Computed values

PBE+D3(BJ) gives trigonal BiSbTe2 (P3m1, no. 156) (keeping the BiSbSe2 lattice) a ⟨dNN⟩ of 2.966 Å and a mean first-shell distance ⟨R⟩ for the Te site of 3.026 Å.
PBEsol predicts that Y3TaO7 (C2221) (+2.25% shear strain between [010] and [001]) has a ⟨dNN⟩ of 2.087 Å, a min. Y–1NN distance of 2.194 Å and a longest Y bond length in the first coordination shell of 2.430 Å.
r²SCAN predicts that tetragonal LuCu4Al8 (I4/mmm, no. 139) (+1% (001) biaxial strain, out-of-plane dimension fixed) has a ⟨dNN⟩ of 2.622 Å, a min. Al–1NN distance of 2.553 Å and a longest Al bond length in the first coordination shell of 3.173 Å.
PBE gives orthorhombic YGa2N3 (Cmcm, no. 63) (keeping the YSc2N3 lattice) a ⟨dNN⟩ of 2.081 Å and a ⟨d⟩ from the Ga site to its 6 NNs of 2.311 Å.
PBEsol predicts that cubic OsNi2Si (Fm-3m, no. 225) (keeping the FeNi2Si lattice) has a ⟨dNN⟩ of 2.414 Å and a ⟨d⟩ from the Os site to its 8 NNs of 2.414 Å.
PBEsol predicts that WC-type NbN (+3% (0001) biaxial strain, out-of-plane dimension fixed) has a ⟨dNN⟩ of 2.255 Å, a min. Nb–1NN distance of 2.255 Å and a longest Nb bond length in the first coordination shell of 2.255 Å.
rev-vdW-DF2 predicts that trigonal GeBi4Te7 (P-3m1, no. 164) (+3% (0001) biaxial strain, out-of-plane dimension fixed) has a ⟨dNN⟩ of 3.123 Å, a min. Ge–1NN distance of 3.084 Å and a longest Ge bond length in the first coordination shell of 3.084 Å.
r²SCAN predicts that rhombohedral LuYSc2O6 (R32, no. 155) (keeping the LaYSc2O6 lattice) has a ⟨dNN⟩ of 2.130 Å and a ⟨d⟩ from the Lu site to its 3 NNs of 2.164 Å.
PBEsol gives PbFBr (P4/nmm) (on the lattice of PbFCl) a ⟨dNN⟩ of 2.693 Å and a ⟨d⟩ from the Br site to its 13 NNs of 3.291 Å.
PBEsol gives tetragonal B2PN (P-4m2, no. 115) (-2.4% (001) biaxial strain, out-of-plane dimension fixed) a ⟨dNN⟩ of 1.697 Å, a min. N–1NN distance of 1.641 Å and a longest N bond length in the first coordination shell of 1.641 Å.
PBE gives a freestanding sheet of ordered WSe1.5Te0.5 (in-plane εxx = εyy = +1%) a ⟨dNN⟩ of 2.583 Å, a geometric thickness (center to center of the outermost atoms) of 3.540 Å, a min. Te–1NN distance of 2.729 Å and a longest Te bond length in the first coordination shell of 2.732 Å.
PBEsol predicts that orthorhombic SrRuO3 (Pnma, no. 62) (uniaxially strained by -3% along [001], zero transverse strain) has a ⟨dNN⟩ of 2.052 Å, a min. O–1NN distance of 1.956 Å and a longest O bond length in the first coordination shell of 1.974 Å.
PBE predicts that Cs2AuInBr6 (I4/mmm) (on the lattice of Cs2AgInBr6) has a ⟨dNN⟩ of 2.886 Å and a ⟨d⟩ from the Au site to its 6 NNs of 2.824 Å.
PBE gives YScTa2O8 (C2) (on the lattice of YLuTa2O8) a ⟨dNN⟩ of 1.975 Å and a ⟨d⟩ from the Sc site to its 8 NNs of 2.320 Å.
PBEsol gives tetragonal La6CdInC2 (P4/mmm, no. 123) (+2.4% (110) biaxial strain, out-of-plane dimension fixed) a ⟨dNN⟩ of 2.827 Å, a min. Cd–1NN distance of 3.652 Å and a longest Cd bond length in the first coordination shell of 3.740 Å.
PBE gives trigonal ordered W0.5Mo0.5N (P-3m1, no. 164) (+3% [0001]/[1-100] shear strain) a ⟨dNN⟩ of 2.162 Å, a min. Mo–1NN distance of 2.161 Å and a longest Mo bond length in the first coordination shell of 2.210 Å.
PBE predicts that rhombohedral AlBiFe2O6 (R3, no. 146) (keeping the ScBiFe2O6 lattice) has a ⟨dNN⟩ of 2.005 Å and a ⟨d⟩ from the Al site to its 6 NNs of 1.997 Å.
r²SCAN predicts that A15 Mo3Ir (+1.5% (110) biaxial strain, out-of-plane dimension fixed) has a ⟨dNN⟩ of 2.580 Å, a min. Ir–1NN distance of 2.790 Å and a longest Ir bond length in the first coordination shell of 2.817 Å.
PBEsol gives ScMnNi2P2 (Pmn21) (+3% biaxial strain in the (001) plane, other dimensions held) a ⟨dNN⟩ of 2.373 Å, a min. Sc–1NN distance of 2.576 Å and a longest Sc bond length in the first coordination shell of 2.911 Å.
PBE gives trigonal ordered AlP0.5As0.5 (P3m1, no. 156) (keeping the Ga2PAs lattice) a ⟨dNN⟩ of 2.421 Å and a ⟨d⟩ from the Al site to its 4 NNs of 2.436 Å.
PBEsol gives rhombohedral GaAl6N7 (R3m, no. 160) (+3% (0001) biaxial strain, out-of-plane dimension fixed) a ⟨dNN⟩ of 1.919 Å, a min. Ga–1NN distance of 1.965 Å and a longest Ga bond length in the first coordination shell of 1.975 Å.
r²SCAN gives orthorhombic Zn2SnO4 (Pbam, no. 55) (+1% (001) biaxial strain, out-of-plane dimension fixed) a ⟨dNN⟩ of 1.969 Å, a min. O–1NN distance of 1.942 Å and a longest O bond length in the first coordination shell of 2.143 Å.
r²SCAN predicts that orthorhombic TiRu3Al6 (Amm2, no. 38) (+2% (010) biaxial strain, out-of-plane dimension fixed) has a ⟨dNN⟩ of 2.586 Å, a min. Ti–1NN distance of 2.678 Å and a longest Ti bond length in the first coordination shell of 3.196 Å.
PBE predicts that orthorhombic In7PAs3Sb3 (Imm2, no. 44) (-3% (001) biaxial strain, out-of-plane dimension fixed) has a ⟨dNN⟩ of 2.665 Å, a min. As–1NN distance of 2.647 Å and a longest As bond length in the first coordination shell of 2.652 Å.
PBEsol gives cubic BaSrTi2O6 (Fm-3m, no. 225) (keeping the BaSrZr2O6 lattice) a ⟨dNN⟩ of 2.251 Å and a ⟨d⟩ from the Ti site to its 6 NNs of 2.079 Å.
PBEsol predicts that tetragonal ZnGa2SiO6 (P4/mmm, no. 123) (keeping the ZnIn2SiO6 lattice) has a ⟨dNN⟩ of 1.931 Å and a ⟨d⟩ from the Ga site to its 12 NNs of 2.637 Å.
PBEsol gives Ti5Ge3 (P63/mcm) (+3% uniaxial strain along [0001], other dimensions held) a ⟨dNN⟩ of 2.587 Å, a min. Ge–1NN distance of 2.566 Å and a longest Ge bond length in the first coordination shell of 3.126 Å.
PBE predicts that orthorhombic TaNiSi2 (Pmn21, no. 31) (keeping the HfNiSi2 lattice) (remark: doubtful: a control may not isolate what it is meant to, or may not be quite as described) has a ⟨dNN⟩ of 2.406 Å and a ⟨d⟩ from the Ta site to its 16 NNs of 3.029 Å.
PBEsol predicts that a freestanding sheet of TbLaTe6 (in-plane εxx = εyy = -0.8%) has a ⟨dNN⟩ of 3.104 Å, a geometric thickness (center to center of the outermost atoms) of 9.234 Å, a min. Te–1NN distance of 3.035 Å and a longest Te bond length in the first coordination shell of 3.355 Å.
r²SCAN predicts that wurtzite MgO (P63mc) (on the lattice of ZnO) has a ⟨dNN⟩ of 1.971 Å and a ⟨d⟩ from the Mg site to its 4 NNs of 1.976 Å.
PBEsol gives a freestanding sheet of Pd5AlI2 (+1.5% in-plane uniaxial strain perpendicular to the shortest lattice vector, other dimensions fixed) a ⟨dNN⟩ of 2.666 Å, a geometric thickness (center to center of the outermost atoms) of 7.089 Å, a min. Pd–1NN distance of 2.651 Å and a longest Pd bond length in the first coordination shell of 2.864 Å.
PBE predicts that orthorhombic WO3 (Cmcm, no. 63) (+3% [001]/[100] shear strain) has a ⟨dNN⟩ of 1.823 Å, a min. O–1NN distance of 1.794 Å and a longest O bond length in the first coordination shell of 1.911 Å.